DFT results

Task: estimate the WC result for marcasite-type ruthenium diarsenide in Pnnm, #58 (uniaxial ε_[010] = +1.5%, ε_⊥ = 0).
Answer: ΔE vs. the undeformed cell 4.529 meV per atom and applied uniaxial stress (σ > 0 for tension) 5.448 GPa